{"formula": "RhCoAl2", "sg": "P4/mmm", "case": "(1 1 0) surface, 8.3 Å thick", "xc": "WC", "net moment [μB per atom]": 0.08}
{"formula": "Cr2Te3", "sg": "R-3", "case": "(11-20) surface, 13.5 Å film", "xc": "PBEsol", "net moment [μB per atom]": 1.20}
{"formula": "vanadium dioxide (VO2)", "case": "(100) thin film, ~9 Å thick", "xc": "PBEsol", "net moment [μB per atom]": 0.33}
{"formula": "TiCoCu2", "sg": "Pmmm", "case": "(1 1 0) surface, 6.5 Å thick", "xc": "PBE", "net moment [μB per atom]": 0.24}
{"formula": "VSnS4", "sg": "P2/m", "case": "ultrathin sheet, 2 monolayers", "xc": "PBE+D3(BJ)", "net moment [μB per atom]": 0.13}
{"formula": "NiPd", "case": "(110) film, about 8 Å thick ({100} on the underlying cubic axes), with Cu for the outermost Ni", "xc": "PBEsol", "net moment [μB per atom]": 0.32}
{"formula": "CrSb2", "sg": "Pnnm", "case": "(010) surface, 16.9 Å film", "xc": "LDA", "net moment [μB per atom]": 0.86}
{"formula": "Ge2NbTiO8", "sg": "C222", "xc": "HSE06", "net moment [μB per atom]": 0.08}
{"formula": "IrPtAg2", "sg": "Pmm2", "xc": "PBEsol", "net moment [μB per atom]": 0.05}
{"formula": "cobalt (Co)", "case": "(0001) thin film, thickness of about 10 Å, with substitution of the outermost Co by Pd", "xc": "PBE", "net moment [μB per atom]": 1.09}
{"formula": "L12-ordered Fe3Pt", "case": "(1 1 1) surface, 6.4 Å thick", "xc": "PW91", "net moment [μB per atom]": 2.25}
{"formula": "Co3Ge2", "sg": "P-6m2", "xc": "r²SCAN", "net moment [μB per atom]": 0.62}
{"formula": "Fe2PdCo3Ni3", "sg": "P31m", "xc": "optB88-vdW", "net moment [μB per atom]": 1.34}
{"formula": "RuCo2", "case": "(100) thin film, thickness ≈ 9 Å, indexed as {10-12} in the underlying hexagonal cell", "xc": "r²SCAN", "net moment [μB per atom]": 1.33}
{"formula": "spinel iron thioindate", "xc": "PBEsol", "net moment [μB per atom]": 0.57}
{"formula": "L10 FeNi", "sg": "P4/mmm", "case": "(110) surface, 3.5 Å film", "xc": "PBEsol", "net moment [μB per atom]": 1.79}
{"formula": "Li2CrF6", "sg": "P42/mnm", "case": "(1 0 0) surface, 6.9 Å thick", "xc": "PBEsol", "net moment [μB per atom]": 0.22}
{"formula": "CoFe", "sg": "Cmmm", "xc": "PBE", "net moment [μB per atom]": 2.19, "experiment": "CoFe (Pm-3m): saturation moment per atom = 2.42 μB (ordered alloy)"}
{"formula": "Fe2PtNi", "sg": "Pmmm", "case": "(1 1 0) surface, 4.2 Å thick", "xc": "PBEsol", "net moment [μB per atom]": 1.78}
{"formula": "CoPtAuCu", "sg": "Pmm2", "case": "(1 1 0) surface, 6.7 Å thick", "xc": "PBE", "net moment [μB per atom]": 0.59}
{"formula": "GdPd2P2", "sg": "I4/mmm", "case": "(100) surface, 8.2 Å film", "xc": "PBE+U", "net moment [μB per atom]": 1.44}
{"formula": "L11 NiCu", "xc": "BLYP", "net moment [μB per atom]": 0.00}
{"formula": "KTiSe2", "sg": "R3m", "xc": "LDA", "net moment [μB per atom]": 0.19}
{"formula": "MnNi3Ti2O8", "sg": "R-3m", "xc": "PBEsol", "net moment [μB per atom]": 0.76}
{"formula": "CrFeAs", "sg": "P4/nmm", "case": "(001) surface, 11.7 Å film", "xc": "PBEsol", "remark": "doubtful", "net moment [μB per atom]": 0.27}
{"formula": "FeCo2", "sg": "P-6m2", "case": "(11-20) surface, 7.3 Å thick", "xc": "rev-vdW-DF2", "net moment [μB per atom]": 2.03}
{"formula": "hexagonal iron germanide", "sg": "P6/mmm", "case": "(10-10) surface, 15.6 Å thick", "xc": "PBEsol", "net moment [μB per atom]": 0.71}
{"formula": "CuMnAs", "sg": "P4/nmm", "case": "(1 0 0) surface, 8.9 Å thick", "xc": "PBE", "remark": "not the ground state", "net moment [μB per atom]": 1.05}
{"formula": "MoFe2B4", "sg": "Immm", "xc": "r²SCAN", "net moment [μB per atom]": 0.28}
{"formula": "Ni", "sg": "Fm-3m", "case": "(001) surface, 15.8 Å film", "xc": "WC", "net moment [μB per atom]": 0.66}
{"formula": "MnFeGe4", "sg": "I422", "xc": "PBEsol", "net moment [μB per atom]": 0.41}
{"formula": "MoSn2S6", "sg": "C2/m", "xc": "r2SCAN+rVV10", "net moment [μB per atom]": 0.17}